According to LDA, Cu$_2$TiSnO$_6$ (space group No. 146) has a largest atomic spin magnetic moment of 0.625 μB.

According to PBE+D2, an ultrathin sheet of MnTiCl$_6$ (in-plane ε$_{xx}$ = ε$_{yy}$ = -2.4%) has a largest atomic spin magnetic moment of 4.159 μB.